formula, symmetry, functional, remark, result
monoclinic CuGa3Zr2, No. 8, r²SCAN, -, net magnetic moment μ 0.00 Bohr magnetons per atom
tetragonal Ti5Si4(001) deposited on cubic RuGe(100), -, r2SCAN+rVV10 with HSE06 band edges, this method failed a lab check: a barrier's change between two metals on one substrate, barrier height ΦBn 0.324 eV; barrier height ΦBp 0.226 eV